Computed values

monoclinic ordered Ti2Ta0.5Nb0.5Mo3 (No. 8) / rVV10 (remark: doubtful: it includes the strain energy of another functional's geometry) / energy of mixing from Ti2NbMo3 and Ti2TaMo3 in the Amm2 structure: 0.276 meV/atom